| Compound | Case | Functional | Remark | Result |
|---|---|---|---|---|
| substrate-free Hf0.5Zr0.5O2 film with a thickness of 8 cation layers, cut parallel to the (101) plane of the polar Pca21 crystal | polar axis c, Hf and Zr in alternate planes, at -3% biaxial strain, bare | HSE06 on r²SCAN+rVV10 geometries | not checked against measurements; it may have no barrier to the lower form; only metastable; the k-mesh can miss a band edge | electron affinity (from the bulk band edge, polarization's positive face) 0.44 eV; electron affinity (from the bulk band edge, polarization's negative face) 3.11 eV |
| vacuum-separated ZrO2 (011) slab containing 12 cation planes and constructed from the nonpolar orthorhombic structure (space group Pbcn) | indexed on a 5.0 × 5.6 × 5.2 Å cell, bare | r²SCAN+rVV10 | not checked against measurements; the Pbcn crystal isn't quite a minimum; it may have no barrier to the lower form; only metastable; the k-mesh can miss a band edge | electron affinity (from the bulk band edge, mean of both faces) 1.81 eV |